DFT (LDA) predicts that a Br-for-S substitution in Cd4STe3 (space group #25) (1 out of 4) has a substitution energy of 0.68 eV.

r2SCAN+D3(BJ) predicts that P substituting for Sb (next to 3 Ga and 1 In) in InGa5Sb6 (space group P2) (1 in 12) has a substitution energy of -0.20 eV.

mBEEF predicts that Zn substituting for Al (site 3 of 4) in NbMoCoAl9 (space group P312) (1 in 27) (remark: doubtful: it includes the strain energy of another functional's geometry) has a substitution energy of 0.71 eV.

r2SCAN+D3(BJ) predicts that a Bi-for-Ti substitution in K2HTiF7 (space group #11) (1 out of 4) (remark: doubtful: it relaxed to a cell whose proportions differ from the given one's by over 8%) has a substitution energy of 8.18 eV.

MACE-MPA-0 (machine-learned potential) gives Ga substituting for Si in In2Si2O7 (space group Fd-3m) (1 in 8) a substitution energy of 3.19 eV.

DFT-PBEsol gives a Sr-for-Ba substitution in BaMgAg2In (space group #119) (1 out of 5) a substitution energy of -0.01 eV.

PET-OMAD-S (machine-learned potential) predicts that a Pb-for-Sn substitution in SnGe2As4 (space group #111) (1 out of 4) has a substitution energy of 0.61 eV.

DFT-PBEsol predicts that Si substituting for Ge (site 1 of 3) in SrGe2O5 (space group P-1) (1 in 8) has a substitution energy of -2.69 eV.

PET-MAD-S 1.6 (machine-learned potential) gives a Se-for-S substitution (3-fold site) in LaCr6S8 (space group #148) (1 out of 16) a substitution energy of 0.91 eV.

DFT-PBEsol gives Rh substituting for Ge (site 2 of 2) in GeSe2 (space group Fdd2) (1 in 12) a substitution energy of 0.80 eV.

vdW-DF-cx gives a Bi-for-Se substitution in Cu3SbSe4 (space group #215) (1 out of 16) (remark: doubtful: it includes the strain energy of another functional's geometry) a substitution energy of 1.14 eV.

DFT-PBEsol gives Hf substituting for Sr in Sr2Cu4GeAs3 (space group C222) (1 in 6) (remark: doubtful: it relaxed to a cell whose proportions differ from the given one's by over 8%) a substitution energy of 1.97 eV.

MACE-MPA-0+D3(BJ) (machine-learned potential) predicts that K substituting for Ba in Ba2CePtO6 (space group Fm-3m) (1 in 6) has a substitution energy of 3.27 eV.

PET-MAD-S 1.6 (machine-learned potential) predicts that an Ag-for-Ir substitution (4-fold site) in Mg2TiIr5B2 (space group #127) (1 out of 20) has a substitution energy of 2.29 eV.

DFT-PBEsol predicts that Hg substituting for Zn in ZrCo2Zn (space group P4/mmm) (1 in 8) has a substitution energy of 0.69 eV.

PET-OMAD-S (machine-learned potential) gives Rh substituting for Ti (3-fold site) in TiO (space group P-62m) (1 in 18) a substitution energy of 3.57 eV.

DFT-r2SCAN predicts that an Ag-for-Ir substitution in IrIn6 (space group #123) (1 out of 4) (remark: doubtful) has a substitution energy of 0.80 eV.

SevenNet-0+D3(BJ) (machine-learned potential) predicts that an O-for-F substitution (next to 6 F and 3 La) in tysonite lanthanum fluoride (space group #165) (1 out of 54) has a substitution energy of 3.28 eV.

DFT-HSE06 predicts that a Mo-for-Sc substitution (site 3 of 3) in Sc5S6 (space group #12) (1 out of 15) has a substitution energy of 3.96 eV.

DFT-PBEsol gives B substituting for C in Ti4ZnGeC2 (space group P-6m2) (1 in 8) a substitution energy of 1.37 eV.

DFT-HSE06 gives a Cd-for-Bi substitution (next to 8 Bi and 4 Sr) in SrCaBi6 (space group #123) (1 out of 24) (remark: doubtful: it includes the strain energy of another functional's geometry) a substitution energy of 0.13 eV.

r2SCAN+SOC predicts that a Bi-for-Sb substitution in LaNiSb (space group #194) (1 out of 8) has a substitution energy of 0.89 eV.

PET-OMat-S (machine-learned potential) gives Mg substituting for Ga (site 3 of 5) in In2Ga5P3Sb4 (space group P1) (1 in 15) a substitution energy of 0.34 eV.

DFT-HSE06 predicts that a Mg-for-P substitution (site 2 of 5) in BeP2 (beryllium diphosphide) (space group #15) (1 out of 32) (remark: doubtful: it includes the strain energy of another functional's geometry) has a substitution energy of 2.83 eV.

PET-OMat-S (machine-learned potential) predicts that Bi substituting for Ag in phi-AgIn2 (space group I4/mcm) (1 in 8) has a substitution energy of 0.49 eV.

GAM gives a N-for-O substitution (site 3 of 4) in BaGa4O7 (space group #15) (1 out of 14) (remark: doubtful: it includes the strain energy of another functional's geometry) a substitution energy of 4.75 eV.

DFT-HSE06 predicts that Ag substituting for Ir in YIrAl4Si2 (space group P4/mmm) (1 in 4) (remark: doubtful: it includes the strain energy of another functional's geometry) has a substitution energy of 3.94 eV.

r2SCAN+SOC predicts that a Pb-for-In substitution in Mg3Au2In (space group #26) (1 out of 4) (remark: doubtful: it includes the strain energy of another functional's geometry) has a substitution energy of 0.49 eV.

optPBE-vdW predicts that a Cd-for-Au substitution in L11-ordered AuCu (1 out of 16) (remark: doubtful: it includes the strain energy of another functional's geometry) has a substitution energy of -0.03 eV.

DFT-HSE06 gives Cd substituting for Sb in Ag5SbS4 (space group Cmc21) (1 in 4) (remark: doubtful: it includes the strain energy of another functional's geometry) a substitution energy of 0.89 eV.

DFT-r2SCAN predicts that a P-for-N substitution in Hf2ZrAgN (space group #10) (1 out of 6) has a substitution energy of 3.32 eV.

SevenNet-0 (machine-learned potential) predicts that a Ge-for-Ga substitution (6-fold site) in Ni6Ga8Al (space group #148) (1 out of 16) has a substitution energy of 0.24 eV.